Calculated properties

Within optB88-vdW//rev-vdW-DF2, Si₂H₆(ads) → SiH₃SiH₂(ads) + H(ads) on MoSi₂(112) (tetragonal, Si termination, O precoverage 7.3 nm⁻²) (supercell area of 1.24 nm²) (remark: the same calculation in rev-vdW-DF2 missed its lab check on clean surfaces' barriers; the surface itself rearranges; the layer rearranges into a lower form than its reference; the layer has a lower arrangement that the search missed; counts from the reactant's rearranged layer; may include a further rebuilding of the surface; a lower path may have been missed) is found to have an intrinsic activation energy of the surface step, from the adsorbed reactant of 0.46 eV and a reverse barrier referenced to the products adsorbed separately of 1.17 eV.